First-principles data

1. cinnabar-type HgTe: r2SCAN+rVV10 formation energy from the elements -0.15 eV atom⁻¹ [experiment: HgTe (F-43m): formation enthalpy = -7.6 kcal/mol, or -0.165 eV/atom (298 K)]